Simulation summary

Crystal & Symmetry & System & Theory & Average DOS within approximately ±0.2 eV of the Fermi level [states/eV per atom] & Spin polarization P close to the Fermi level [%] & Highest spin magnetic moment among all atomic sites [Bohr magnetons] \\
\hline
V$_{2}$MoSe$_{4}$Te$_{2}$ & P3m1 & same cell size and shape as Ta$_{2}$MoSe$_{4}$Te$_{2}$ & rVV10 & 0.440 & -17.84 & 1.050 \\